Computed values

MgZr₄In (space group Cmmm) by DFT-r2SCAN -> Zr-4d N(EF) per eV per Zr atom 0.93, In-5s N(EF) per eV per In atom 0.033, In-5p N(EF) per eV per In atom 0.71
Sc₈CAs₃Te₄ (space group R3̄m) by DFT-r2SCAN -> Sc-3d N(EF) per eV per Sc atom 0.77, C-2p N(EF) per eV per C atom 0.048, As-4s N(EF) per eV per As atom 0.004, As-4p N(EF) per eV per As atom 0.063, Te-5s N(EF) per eV per Te atom 0.005, Te-5p N(EF) per eV per Te atom 0.082
ScNbSb (space group I4/mmm) by DFT-r2SCAN -> Sc-3d N(EF) per eV per Sc atom 0.85, Nb-4d N(EF) per eV per Nb atom 0.71, Sb-5s N(EF) per eV per Sb atom 0.006, Sb-5p N(EF) per eV per Sb atom 0.089
Sr₂Pt₈As (space group Amm2) by DFT-r2SCAN -> Sr-4d N(EF) per eV per Sr atom 0.13, Pt-5d N(EF) per eV per Pt atom 0.47, As-4s N(EF) per eV per As atom 0.040, As-4p N(EF) per eV per As atom 0.26
La₂AgAu (space group P2₁/m) by DFT-r2SCAN -> La-5d N(EF) per eV per La atom 0.93, La-4f N(EF) per eV per La atom 0.11, Ag-4d N(EF) per eV per Ag atom 0.032, Au-5d N(EF) per eV per Au atom 0.052
AuIn₈Sn₂ (space group C2/m) by DFT-r2SCAN -> Au-5d N(EF) per eV per Au atom 0.073, In-5s N(EF) per eV per In atom 0.13, In-5p N(EF) per eV per In atom 0.31, Sn-5s N(EF) per eV per Sn atom 0.084, Sn-5p N(EF) per eV per Sn atom 0.37
Sr₃In₃Sn₈ (space group Immm) by DFT-r2SCAN -> Sr-4d N(EF) per eV per Sr atom 0.34, In-5s N(EF) per eV per In atom 0.15, In-5p N(EF) per eV per In atom 0.25, Sn-5s N(EF) per eV per Sn atom 0.092, Sn-5p N(EF) per eV per Sn atom 0.39
Ti₃Pd₄Cu₂ (space group C2/c) by DFT-r2SCAN -> Ti-3d N(EF) per eV per Ti atom 1.05, Pd-4d N(EF) per eV per Pd atom 0.14, Cu-3d N(EF) per eV per Cu atom 0.087
ScPt₂Au (space group I4̄m2) by DFT-r2SCAN -> Sc-3d N(EF) per eV per Sc atom 0.34, Pt-5d N(EF) per eV per Pt atom 0.14, Au-5d N(EF) per eV per Au atom 0.040
Pt₃RhSe₈ (space group R3̄m) by r2SCAN+rVV10 -> Pt-5d N(EF) per eV per Pt atom 0.13, Rh-4d N(EF) per eV per Rh atom 0.46, Se-4p N(EF) per eV per Se atom 0.35
ordered HgSe₀.₅S₀.₅ (space group P3m1) by r2SCAN+rVV10 -> Hg-5d N(EF) per eV per Hg atom 0.002, Se-4p N(EF) per eV per Se atom 0.020, S-3p N(EF) per eV per S atom 0.007
ScIrH₃ (space group Cmcm) by DFT-r2SCAN -> Sc-3d N(EF) per eV per Sc atom 0.26, Ir-5d N(EF) per eV per Ir atom 0.16, H-1s N(EF) per eV per H atom 0.016